Au6Zn8Sn [R-3], Ga substituting for Zn (6-fold site), 1 in 16 | PBEsol | cell length a: 7.556 Å | c: 16.05 Å | average nearest-neighbor distance at the 6-coordinate dopant site: 2.635 Å | atomic volume change ΔΩ/Ω0: 0.316 %
HfPt3Se6Te2 [P3m1, #156] | r2SCAN+D3(BJ) | density of electronic states g(E) within roughly 0.4 eV on either side of the Fermi level: 0.253 states/eV per atom